First-principles data

* RaGdFe2O5 [P4/mmm]: r2SCAN+U net moment 0.00 μB per atom
* VAgSrTe3 [P21/m]: r2SCAN+rVV10 net moment 0.33 μB per atom
* V2CrFe [P4/mmm]: DFT (r2SCAN) net moment 0.15 μB per atom
* Cr4Zr2Si5 [Ibam]: DFT (r2SCAN) net moment 0.00 μB per atom
* Co3YP2 [C2/m]: DFT (r2SCAN) net moment 0.00 μB per atom
* Ni2CoLa6 [P21/c]: DFT (r2SCAN) net moment 0.00 μB per atom
* Nb4VW3 [Pmmn]: DFT (r2SCAN) net moment 0.00 μB per atom
* Tc2SrF11 [I4/mcm]: DFT (r2SCAN) net moment 0.00 μB per atom